DFT results

Crystal & Space group & Method & Result \\
\hline
La$_3$AgAl$_2$ & P4/mmm & r²SCAN & reflectivity at 450 nm 61 %; reflectivity at 550 nm 58 %; reflectivity at 633 nm 65 %; reflectivity at 650 nm 65 % \\
tetragonal double perovskite Sr2CdWO6 & - & r²SCAN & n-type DOS effective mass 5.3 m0; electron effective density of states (Nc) at 300 K 3.1e+20 cm⁻³; CB1–CB2 separation 0.19 eV; m$_h$ 3.8 m0; hole density-of-states effective mass 9.2 m0; effective density of states at the valence band edge at 300 K 7e+20 cm⁻³ \\
KCeSiS$_4$ & P2$_1$/m & r2SCAN+rVV10 shifted to the HSE06 gap & refractive index extrapolated to infinite wavelength 2.02; optical dielectric constant 4.09; optical constant n at 589 nm 2.07; long-wavelength refractive-index anisotropy 0.064; birefringence (λ = 589 nm) 0.073; constringence 30 \\
TlLaP$_2$S$_6$ & P2$_1$/c & r2SCAN+rVV10 & n-type DOS effective mass 4.1 m0; electron effective density of states (Nc) at 300 K 2.1e+20 cm⁻³; CB1–CB2 separation 0.00 eV; m$_h$ 2.5 m0; hole density-of-states effective mass 4.1 m0; effective density of states at the valence band edge at 300 K 2e+20 cm⁻³ \\